{"compound": "triclinic ordered Cu2ZnSnTe0.5S2.5Se", "space_group": "#1", "system": "dopants on mutually distant sites", "method": "HISS", "remark": "doubtful: it includes the strain energy of another functional's geometry", "interaction energy of the pair (negative for attraction) [eV]": -0.120}